{"formula": "additional Cl atom in a-TiSi", "case": "in a single cell, at the most stable site, nearest Ti atoms at 2.46, 2.47, 2.51, 2.55, 2.70, 2.83 Å, bare DFT energy without ZPE", "xc": "PBEsol on rescaled r²SCAN geometries", "remark": "not checked against measurements; a site's energy may be too low, if the glass itself settled; a most stable site has a host atom moved to another place, and a lower one may have been missed; a learned potential made the glass", "E_sol (most stable site, per atom, vs. Cl₂ gas) [eV]": -0.58}
{"formula": "oxygen vacancy close to the interface between amorphous SiO₂ and (2̄01) β-Ga₂O₃", "case": "1.7 Å into the β-Ga2O3 from interface 1, total charge +1, reaction: H in the O vacancy → the vacancy + H on a nearby anion", "xc": "HISS", "remark": "one path at one site in one model; an end point may not be fully relaxed; not checked against measurements", "activation barrier in the forward direction [eV]": 1.77, "reverse activation energy [eV]": 1.66, "energy difference between final and initial states, E_f − E_i [eV]": 0.11}
{"formula": "amorphous InGaZnO_x (In/Ga/Zn molar ratio 1/3/6)", "case": "O atom (bonded to 1 Ga and 3 Zn; to 1 Ga and 2 Zn without the defect; 3.46 Å from the defect) at interstitial H (charge -1; as a hydroxyl; nearest metals Zn at 2.4 Å, Zn at 2.4 Å, Ga at 2.6 Å, In at 2.7 Å and Ga at 3.0 Å)", "xc": "LAK on r²SCAN geometries", "remark": "such values missed their lab check; a learned potential made the glass; metals trap two of the electrons, and in HSE06 such forms are almost never as stable as charge +1; includes a lasting rearrangement of the glass; the sign means little, as η is near 1", "¹⁷O C_Q [MHz]": -2.48}
{"formula": "one selenium atom on suspended defect-free monolayer 1H-MoS₂", "case": "position: landing site", "xc": "HSE06-D3(BJ) on r²SCAN+rVV10 geometries", "computed band gap at Γ for a periodic sheet of 81 atoms [eV]": 2.05}
{"formula": "free-standing ZrO₂ slab (parent phase: polar orthorhombic Pca21, orientation: (001), cation layers: 6)", "case": "Ps ∥ c, 1×2, 2 OH⁻ added on the face the polarization points toward and 2 H⁺ on the opposite face, 1 Ta for Zr with 1 N for O per 53 Å² cell, dopants in the first cation layer at the face the polarization points away from", "xc": "PBEsol on r²SCAN+rVV10 geometries", "remark": "not checked against measurements", "solution energy, taking up monoclinic TaON and giving off monoclinic ZrO₂ [eV per Ta]": -0.427}
{"formula": "O diffusing along the (202̄1)[12̄10] STGB of hcp Ru", "xc": "GGA-PBEsol", "remark": "the same calculation in r2SCAN missed its lab check", "segregation energy, E_seg, with respect to the most stable bulk site in Ru (negative for attraction) [eV]": -1.30}
{"formula": "MnCl₂(101̄4)", "case": "reaction Mn(Me2amd)* + Cl* → Mn vacancy + MnCl(Me2amd)(g) (Me2amd = N,N'-dimethylacetamidinate) at a top Mn atom (originally bonded to 5 Cl), cell area 1.58 nm²", "xc": "rev-vdW-DF2//r²SCAN+rVV10", "remark": "not checked against measurements", "etch product desorption energy [eV]": 2.26}
{"formula": "amorphous AlN", "case": "reaction Al-N + CH3OH → Al-OCH3 + H-N of one molecule with one Al-N bond, at one 1.86 Å bond picked for a low transition state, with the attacked Al bonded to 4 N, and the leaving N to 4 Al at angles of 86°, 107° and 162° to the bond", "xc": "PBE0-D3(BJ) on r²SCAN+rVV10 geometries", "remark": "the same calculation in r2SCAN+rVV10 missed its lab check on reaction energies; a learned potential made the glass; other bonds change too; the search is unsure in glasses with a metal; the molecule falls apart with no barrier; the attacked bond doesn't fully break", "net reaction energy E_rxn (reference: molecule in vacuum and empty glass matrix, negative values favorable) [eV]": 1.37}
{"formula": "inward boron diffusion at ZrSi₂(021) (Si-terminated)", "case": "c < a < b setting, B at 1.6 nm⁻², most stable surface site → most stable subsurface site ≤ 2.58 Å deep", "xc": "rev-vdW-DF2", "remark": "not checked against measurements; the saddle leads to a state with a displaced host atom", "overall energy barrier without zero-point correction [eV]": 1.29, "ΔZPE‡ [eV]": -0.05, "frequency prefactor evaluated at 300 °C [s⁻¹]": 1.1e+13}
{"formula": "Si–O bond cleavage in Si(OH)₃-OSi(CH₃)₃ (silylated oxide or low-k film cluster model) by HF₂⁻ in aqueous solution", "case": "with 3 extra explicit water molecules and 1 M etchant, via an associative route", "xc": "r²SCAN-D4/SMD//B3LYP-D4", "remark": "this method missed its lab check", "Gibbs free energy barrier at 25 °C (largest rise from the reactants or any preceding minimum) [kJ mol⁻¹]": 86.5, "per-bond log10 TST rate (rate in s⁻¹) for 1 M etchant at T = 25 °C": -2.4}
{"formula": "GaN(10-10), with one F on each top Ga and one H on each top N", "case": "Hf atom (in Cl4Hf; bonded to 4 Cl, and to 2 F of the surface) of reacted HfCl4 (turned into Cl4FHf (with F from the slab, on F and Ga)), coverage 1.01 per nm²", "xc": "HSE06 ΔSCF on r²SCAN+rVV10 geometries", "remark": "its lab check passed, but had no case like this; its calibration, in a metal, may not carry over; other products may be lower; less sure for a transition metal in a compound", "E_B(Hf 4f7/2) (adsorbate-free surface E_vac = 0, calibrated to one experimental line) [eV]": 23.09}
{"formula": "TaN(001)/a-Al₂O₃/TaN(001) MIM structure", "case": "O atom (bonded to 2 Al at 1.80 to 1.95 Å and 1 Ta at 2.12 Å; 1.9 Å into the amorphous Al2O3 from the electrode's outer plane) in a stack", "xc": "PBEsol ΔSCF on r²SCAN geometries", "remark": "atoms' shifts narrowly missed their lab check; one small model of the interface; the stack has a lower, rebuilt form; the oxide's binding energies are probably too high", "O 1s BE (vs. E_F, calibrated to one measured line) [eV]": 531.58}